compound; space group; system; theory; distance from the B atom to its nearest neighbour, Al (charge -1) [Å]; displacement of the B atom from the lattice site (charge -1) [Å]; distance from the B atom to its nearest neighbour, Al (charge -2) [Å]; displacement of the B atom from the lattice site (charge -2) [Å]
Al8SbAs7; F-43m; B on Sb's site, an ordered alloy; r²SCAN; 2.09; 0.05; 2.07; 0.02